Computed values

trigonal Co8 Mo1 Ni1 Ta2 (P3m1, trigonal) by SOGGA (remark: doubtful: it includes the strain energy of another functional's geometry) -> formation enthalpy -0.07 eV atom⁻¹
cubic Cl6 Ti1 Y1 (Fm$\bar{3}$m, cubic) by DFT-r2SCAN -> formation enthalpy -2.12 eV atom⁻¹
monoclinic Cd2 S3 Sn1 (C2/c, monoclinic) by vdW-DF3-opt2 (remark: doubtful: it includes the strain energy of another functional's geometry) -> formation enthalpy -0.62 eV atom⁻¹
SmMn2Sn2 (I4/mmm) by DFT-r2SCAN (remark: not the ground state) -> formation enthalpy -0.39 eV atom⁻¹
cubic I6 K2 Ru1 (Fm$\bar{3}$m, cubic) by DFT-PBEsol -> formation enthalpy -0.85 eV atom⁻¹
CsAuC2 (P42/mmc) by DFT-PBEsol -> formation enthalpy 0.27 eV atom⁻¹
orthorhombic Si5 Sn1 (C222, orthorhombic) by mBEEF -> formation enthalpy 0.10 eV atom⁻¹
tetragonal Ca2 Pb2 Sb2 Se1 (I4/mmm, tetragonal) by DFT-r2SCAN -> formation enthalpy -0.67 eV atom⁻¹
SrAuCu4 (P-6m2) by DFT-r2SCAN -> formation enthalpy -0.18 eV atom⁻¹
cubic Hg3 Te4 Zn1 (P$\bar{4}$3m, cubic) by DFT-PBEsol -> formation enthalpy -0.22 eV atom⁻¹
cubic Co4 Fe8 Ge3 Pb1 (P$\bar{4}$3m, cubic) by DFT-r2SCAN -> formation enthalpy 0.04 eV atom⁻¹
tetragonal Cd1 Pb4 Te5 (I4/mmm, tetragonal) by vdW-DF3-opt1 (remark: doubtful: it includes the strain energy of another functional's geometry) -> formation enthalpy -0.35 eV atom⁻¹
hexagonal Se6 Te2 V1 W3 (P$\bar{6}$m2, hexagonal) by HSE06+D3(BJ) (remark: doubtful: it includes the strain energy of another functional's geometry) -> formation enthalpy -0.53 eV atom⁻¹
tetragonal Au1 F5 Ga1 (P4/n, tetragonal) by r2SCAN+D3(BJ) -> formation enthalpy -1.89 eV atom⁻¹
trigonal As2 Cs1 Ge2 K1 (P3m1, trigonal) by DFT-r2SCAN -> formation enthalpy -0.37 eV atom⁻¹
trigonal Mg3 Pd4 Sn2 (P$\bar{3}$m1, trigonal) by optB86b-vdW (remark: doubtful: it includes the strain energy of another functional's geometry) -> formation enthalpy -0.62 eV atom⁻¹